Compound, Space group, Theory, Li storage capacity down to 1.5 V [mAh/g], Volume change on Li uptake down to 1.5 V [%]
AgBaF5, P-1, DFT-r2SCAN, 236, -11